DFT results

crystal; space group; system; functional; net μ_spin per cell [μ_B]; largest local magnetic moment (spin contribution) [μ_B]
MgCdSn2O6; R3; V substituting for Sn (site 1 of 2), 1 in 8; r2SCAN+D3(BJ); 1; 0.786